Simulation summary

According to transition-state theory on r²SCAN+rVV10, the reaction Mo(CO)6 → Mo(CO)5* + CO at a full inhibitor layer of trimethoxy(propyl)silane (bound by Si(nPr)(OMe)3 + H* → SiC5H13O2* + CH4O; 2.8 per nm²) on amorphous SiO2 surface bearing 4.1 OH groups per nm² (1.45 nm² supercell, gas pressure 10 Pa) (remark: not checked against measurements; from a constrained structure, not a true saddle; one patch of a glass that a learned potential made; the final products' energy is unknown; the slab has a lower form; with estimated vibrations) has a log₁₀ of the net reaction rate per surface site (s⁻¹) at 150 °C, side reactions ignored of -38.5, a log₁₀ of the net reaction rate per surface site (s⁻¹) at 250 °C, side reactions ignored of -31.2 and a log₁₀ of the net reaction rate per surface site (s⁻¹) at 350 °C, side reactions ignored of -26.3.

According to transition-state theory on rev-vdW-DF2//r²SCAN+rVV10, the reaction [S]* + Hf(NO3)4 → NO3* + [S]Hf(NO3)3* at a full inhibitor layer of butanethiol (bound by BuSH → C4H9* + S* + ½ H2; 2.7 per nm²), less one molecule per cell, on bare W(110) surface (1.48 nm² supercell, gas pressure 10 Pa) (remark: not checked against measurements; an upper limit; other bonds change too; with estimated vibrations) has a log₁₀ of the net reaction rate per surface site (s⁻¹) at 150 °C, side reactions ignored of 4.1, a log₁₀ of the net reaction rate per surface site (s⁻¹) at 250 °C, side reactions ignored of 4.0 and a log₁₀ of the net reaction rate per surface site (s⁻¹) at 350 °C, side reactions ignored of 4.0.

According to transition-state theory on ωB97M-V//r²SCAN+rVV10, the reaction Hf(NMe2)4 → HfC8H24N4(H)* (in which the surface's O-H bond parts, with what it took from the surface in brackets; Hf(NMe2)4 = tetrakis(dimethylamido)hafnium) at a full inhibitor layer of (diethylamino)trimethylsilane (bound by SiMe3(NEt2) + H* → SiC3H9* + C4H11N; 2.5 per nm²), less one molecule per cell, on amorphous HfO2 surface bearing 6.7 OH groups per nm² (1.19 nm² supercell, gas pressure 10 Pa) (remark: not checked against measurements; a product has no bond to the surface, and might desorb; one patch of a glass that a learned potential made; the product can fall back, so it assumes a further step that takes 1 s; with estimated vibrations) has a log₁₀ of the net reaction rate per surface site (s⁻¹) at 150 °C, side reactions ignored of -11.8, a log₁₀ of the net reaction rate per surface site (s⁻¹) at 250 °C, side reactions ignored of -13.5 and a log₁₀ of the net reaction rate per surface site (s⁻¹) at 350 °C, side reactions ignored of -14.7.

According to transition-state theory on rev-vdW-DF2//r²SCAN+rVV10, the reaction [C2H3O2]* + Mo(cht)(CO)3 → [C2H3O2]Mo(cht)(CO)2* + CO (Mo(cht)(CO)3 = tricarbonyl(cycloheptatriene)molybdenum) at a full inhibitor layer of acetic acid (bound by AcOH + OH* → C2H3O2* + H2O; 5.4 per nm²) on amorphous Al2O3 surface bearing 7.2 OH groups per nm² (1.11 nm² supercell, gas pressure 10 Pa) (remark: not checked against measurements; an unconfirmed saddle; one patch of a glass that a learned potential made; the reference layer relaxed to a lower form; the slab has a lower form; with estimated vibrations) has a log₁₀ of the net reaction rate per surface site (s⁻¹) at 150 °C, side reactions ignored of -14.1, a log₁₀ of the net reaction rate per surface site (s⁻¹) at 250 °C, side reactions ignored of -11.6 and a log₁₀ of the net reaction rate per surface site (s⁻¹) at 350 °C, side reactions ignored of -9.8.

According to transition-state theory on optB88-vdW//r²SCAN+rVV10, the reaction RuO4 → RuO4* (in which the surface's Si-N bond parts) at a full inhibitor layer of HCOOH (bound by HCOOH + NH2* → CHO2* + NH3; 4.3 per nm²) on NH2/NH-terminated amorphous Si3N4 (4.3 NH2/nm², 4.3 NH/nm²) (1.16 nm² supercell, gas pressure 10 Pa) (remark: not checked against measurements; from a constrained structure, not a true saddle; its edge-sharing tetrahedra may be unusually reactive; one patch of a glass that a learned potential made; other bonds change too; the final products' energy is unknown; the slab has a lower form; with estimated vibrations) has a log₁₀ of the net reaction rate per surface site (s⁻¹) at 150 °C, side reactions ignored of -37.6, a log₁₀ of the net reaction rate per surface site (s⁻¹) at 250 °C, side reactions ignored of -30.3 and a log₁₀ of the net reaction rate per surface site (s⁻¹) at 350 °C, side reactions ignored of -25.2.

At the transition-state theory on optB88-vdW//r²SCAN+rVV10 level, the reaction [CH3S]* + Ru(EtCp)2 → EtCp* + [CH3S]Ru(EtCp) (Ru(EtCp)2 = bis(ethylcyclopentadienyl)ruthenium) at a full inhibitor layer of methanethiol (bound by MeSH → CH3S* + ½ H2; 6.3 per nm²), less one molecule per cell, on bare Ru(0001) surface (1.57 nm² supercell, gas pressure 10 Pa) (remark: not checked against measurements; no saddle was found; the products lie above the transition state; with estimated vibrations) shows a log₁₀ of the net reaction rate per surface site (s⁻¹) at 150 °C, side reactions ignored of -38.5, a log₁₀ of the net reaction rate per surface site (s⁻¹) at 250 °C, side reactions ignored of -30.6 and a log₁₀ of the net reaction rate per surface site (s⁻¹) at 350 °C, side reactions ignored of -25.2.